First-principles data

r2SCAN with HSE06 band edges gives V_Se in ordered ZnSe0.25S0.75 in #160 (remark: further charges may be stable) a zero phonon line (hole capture at charge -2) of 2.30 eV, a relaxation energy (hole capture at charge -2) of 0.44 eV, a mean phonon energy (hole capture at charge -2) of 27 meV, a lower bound on the Huang Rhys factor (hole capture at charge -2) of 16.2, a classical barrier to nonradiative capture (hole capture at charge -2) of 1.96 eV and an emission peak if radiative (hole capture at charge -2) of 1.86 eV.

r2SCAN with HSE06 band edges predicts that S on O's site in bixbyite In2O3 in Ia-3 (remark: further charges may be stable) has a zero phonon line (electron capture at charge +1) of 1.46 eV, a relaxation energy (electron capture at charge +1) of 1.04 eV, a mean phonon energy (electron capture at charge +1) of 48 meV, a lower bound on the Huang Rhys factor (electron capture at charge +1) of 21.6 and a classical barrier to nonradiative capture (electron capture at charge +1) of 0.04 eV.